DFT results

Zr-Ta-Al compound ZrTa2Al in P4mm
functional: r2SCAN
reflectance (450 nm): 59 %
reflectance (550 nm): 53 %
reflectance (633 nm): 56 %
reflectance (650 nm): 56 %